Computed values

Q: What does r2SCAN give for CoPt2Cu [R-3m]?
A: The magnetic moment per atom is 0.6 μB per atom.

Q: What does r2SCAN+rVV10 give for the SrAg2Te2(11-20) surface [P-3m1] (11.6 Å film)?
A: The surface formation energy is 0.5 J/m2.

Task: estimate the HSE06 result for a neutral Cd-on-Hg antisite (site 1 of 2) in CdHg2Zn3Te6 [Pm] (24-atom cell).
Answer: theoretical maximum gap around the Fermi energy 1.256 eV and theoretical energy gap between occupied and unoccupied states 1.256 eV

Q: What does r2SCAN+SOC give for the C40 NbSi2(11-20) surface (4.0 Å film)?
A: The density of electronic states g(E) within roughly 0.2 eV on either side of the Fermi level is 0.549 states/eV per atom.

Q: What does HSE06 give for Te substituting for Se in Sc4As3Se [Cmmm] (1 in 4)?
A: The substitutional energy is 1.2 eV.

Task: estimate the PBEsol result for Ti5Ni7 [P-3m1].
Answer: formation energy -0.4 eV per atom

Q: What does MS-B86bl give for U2SbAsSe2 [P21/m]?
A: The density of electronic states g(E) within roughly 0.4 eV on either side of the Fermi level is 1.666 states/eV per atom, the spin polarization around the Fermi energy is 84.18 % and the maximum atom-resolved spin moment is 2.399 μB.

Task: estimate the HSE06 result for a B-for-Si substitution (B_Si) in TiOsRuSi [F-43m] (1 in 8) (remark: doubtful: it includes the strain energy of another functional's geometry).
Answer: substitutional energy 3.3 eV

Q: What does LAK give for the ScInN2(100) surface [Pmma] (11.3 Å film)?
A: The electron affinity (EA) is 3.8 eV.

Q: What does HSE06 give for the (100) surface of CoAuCu4Sn6 [C2/m] (12.5 Å film)?
A: The density of electronic states g(E) within roughly 0.2 eV on either side of the Fermi level is 0.402 states/eV per atom.

Q: What does PBEsol give for Sr3Pd2As3 [Cmcm]?
A: The formation energy is -1.0 eV per atom.

Q: What does TASK give for a neutral Zn-on-Cd antisite defect (Zn_Cd) in CdHgZn2S4 [Pm] (32-atom cell)?
A: The theoretical maximum gap around the Fermi energy is 2.056 eV and the theoretical energy gap between occupied and unoccupied states is 2.056 eV.

Q: What does r2SCAN give for a (110)-oriented film of TiV5 (about 14 Å thick ({211} on the underlying cubic axes))?
A: The density of electronic states g(E) within roughly 0.2 eV on either side of the Fermi level is 1.372 states/eV per atom.

Task: estimate the WC result for BaFeN3 [C2/m].
Answer: theoretical energy gap 0.0 eV

Task: estimate the r2SCAN result for the Rb2KOCl(110) surface [Cmcm] (11.8 Å film).
Answer: theoretical energy gap 1.1 eV

Task: estimate the HSE06 result for a P-for-Se substitution (P_Se) (site 3 of 3) in W3MoSe3Te5 [Cm] (1 in 6).
Answer: theoretical maximum gap around the Fermi energy 0.411 eV and theoretical energy gap between occupied and unoccupied states 0.000 eV

Task: estimate the r2SCAN result for the (11-20) surface of Zn3S2Te [P3m1] (5.9 Å film).
Answer: surface formation energy 0.4 J/m2

Q: What does PBEsol give for KAlSeS [C2]?
A: The absorption edge at α = 10 μm⁻¹ is 4.020 eV, the optical reflectivity at a wavelength of 589 nm is 14.85 %, the real part of the complex refractive index at 589 nm is 2.254, the extinction coefficient at 589 nm is 0.000, the real part of the complex refractive index at 193 nm is 2.299 and the extinction coefficient at 193 nm is 1.745.

Task: estimate the PBEsol result for Ce substituting for Sc in wolframite-type ScTaO4 [P2/c] (1 in 4).
Answer: substitutional energy 1.2 eV

Task: estimate the optB88-vdW result for the Zr2CoSi(010) surface [Pmc21] (10.6 Å film).
Answer: work function Φ 3.6 eV

Task: estimate the r2SCAN result for P substituting for O (site 2 of 3) in KInGe2O6 [C2/c] (1 in 24).
Answer: substitutional energy 5.5 eV

Task: estimate the r2SCAN result for a Ni-for-Au substitution (Ni_Au) (site 2 of 3) in Sr2Au4CuSi3 [P-4m2] (1 in 12).
Answer: unit cell dimension a 4.405 Å, lattice parameter c 10.08 Å, mean distance between the dopant and its 4 nearest neighbours 2.384 Å and relative change in volume per atom -1.542 %

Task: estimate the HISS+SOC result for InAl3P2Sb2 [P3m1].
Answer: theoretical minimum vertical band gap 1.057 eV and hole effective mass (harmonic mean over directions) 0.247 m₀

Q: What does LDA give for Li substituting for Cu (site 1 of 4) in Cu10Sn3 [P63/m] (1 in 20)?
A: The substitutional energy is -0.8 eV.